{"formula": "tetragonal Ag5CaSi", "sg": "P4/mmm, no. 123", "xc": "r2SCAN", "volume [Å³/atom]": 19.5}
{"formula": "Pt4In7Sn", "sg": "P-43m", "xc": "r2SCAN", "bulk modulus [GPa]": 107}
{"formula": "Ta2W3N5", "sg": "P-6m2", "xc": "PBEsol", "lowest optical phonon at the zone centre (negative if imaginary) [cm⁻¹]": 66.78, "resistivity from phonons at 300 K (in the basal plane) [μΩ cm]": 35.61, "resistivity from phonons at 300 K (along c) [μΩ cm]": 43.28, "electron-phonon coupling constant λ": 1.139, "electrons' mean free path at 300 K [nm]": 2.735}
{"formula": "rhombohedral Ge2O3", "sg": "R-3, no. 148", "xc": "rVV10", "remark": "without LO-TO splitting", "highest zone-center phonon [cm-1]": 645}
{"formula": "In3Ga4P6As", "sg": "R3m", "xc": "r2SCAN", "volume [Å³/atom]": 22.9}
{"formula": "orthorhombic Al6PAs5", "sg": "C222, no. 21", "xc": "GFN1-xTB (tight binding)", "bulk modulus [GPa]": 68}
{"formula": "VRuAuZn", "sg": "F-43m", "xc": "PBEsol", "volume [Å³/atom]": 14.2}
{"formula": "orthorhombic SnCdLi2Te2Se2", "sg": "Fmm2, no. 42", "xc": "HISS", "remark": "doubtful", "electron effective mass [m_e]": 0.27}
{"formula": "Ta2O5", "sg": "Cmmm", "case": "at 1.5 GPa", "xc": "PET-OMAD-S (machine-learned potential)", "remark": "without LO-TO splitting", "highest zone-center phonon [cm-1]": 840}
{"formula": "hexagonal SiSn", "sg": "P63mc, no. 186", "xc": "PBEsol", "volume [Å³/atom]": 26.9}
{"formula": "rhombohedral IrTi3Sc2", "sg": "R-3m, no. 166", "xc": "SevenNet-0 (machine-learned potential)", "remark": "doubtful: it relaxed to a cell whose proportions differ from the given one's by over 8%", "shear modulus (Hill average) [GPa]": 18.32, "Young's modulus (Hill average) [GPa]": 52.37, "elastic constant C11 [GPa]": 138.2, "elastic constant C12 [GPa]": 110.6, "elastic constant C13 [GPa]": 119.3, "elastic constant C33 [GPa]": 149.1}
{"formula": "orthorhombic Zn4Se3Te", "sg": "Pmm2, no. 25", "case": "sheared by +5.4% between the [100] and [001] axes", "xc": "r2SCAN+rVV10", "mean distance to the nearest neighbour [Å]": 2.525, "shortest distance from Te to its first shell of neighbours [Å]": 2.653, "longest distance from Te to its first shell of neighbours [Å]": 2.685}
{"formula": "orthorhombic Co2TaB4", "sg": "Immm, no. 71", "xc": "PBEsol+DMFT", "largest lasting moment of a d shell in the paramagnet [μB]": 0.081, "largest instantaneous moment of a d shell [μB]": 1.416, "mass enhancement of the quasiparticles": 1.230}
{"formula": "triclinic GaBrI2", "sg": "P-1, no. 2", "case": "P = 2 GPa", "xc": "SevenNet-0+D3(BJ) (machine-learned potential)", "lowest optical phonon at the zone centre (negative if imaginary) [cm⁻¹]": 30.39}
{"formula": "monoclinic Bi4Se4IBr2Cl", "sg": "Cm, no. 8", "xc": "r2SCAN+D4", "remark": "doubtful: it includes the strain energy of another functional's geometry", "formation energy [eV/atom]": -0.70}
{"formula": "monoclinic Mo4Se7S", "sg": "Cm, no. 8", "xc": "r2SCAN+rVV10", "density [g/cm³]": 6.402, "mean distance to the nearest neighbour [Å]": 2.505, "lattice constant a [Å]": 26.39, "lattice constant b [Å]": 3.271, "lattice constant c [Å]": 5.920, "β of the conventional cell [°]": 100.4}